DFT results

According to EAM (force field), Fe2PtPd3Ni2 in Amm2, No. 38 has a cell volume per atom of 13 Å3/atom.
According to PBE, CrVO4 in Cmmm, No. 65 (uniaxially strained by -2% along [001]) has a longest O bond length in the first coordination shell of 1.952 Å and a mean lateral strain ε_lat of 0.612 %.
At the PBE level, CaCO3 in Pnma, No. 62 (ε_biax = +2.4% in the (001) plane, all other strains zero) shows a calculated band gap Eg of 4.8 eV.
According to LDA, ordered Cd0.5Zn0.5O in P-4m2, No. 115 (+2.4% (001) biaxial strain) has a cell volume per atom of 13 Å3/atom.